| formula | symmetry | functional | computed bandgap [eV] |
|---|---|---|---|
| NbInO<sub>4</sub> | C2/c | GGA-PBEsol | 2.37 |
| Sr<sub>2</sub>Ba<sub>2</sub>SiGe | P-4m2 | TPSSh | 0.47 |